Compound & Space group & Case & Theory & Work function [eV] \\
\hline
monoclinic PtRuTa$_{2}$ & C2/m, No. 12 & (001) face, 4.8 Å film & DFT (r2SCAN) & 4.86 \\
rhombohedral AgInSn & R3m, No. 160 & (11$\bar{2}$0) face, 8.4 Å film & hybrid DFT (HSE06) & 4.08 \\
hexagonal GeTaW & P$\bar{6}$2m, No. 189 & (10$\bar{1}$0) face, 6.1 Å film & DFT-PBEsol & 4.72 \\
orthorhombic Al$_{3}$CuRu$_{2}$ & Pmma, No. 51 & (100) face, 10.4 Å film & DFT (LDA) & 4.86 \\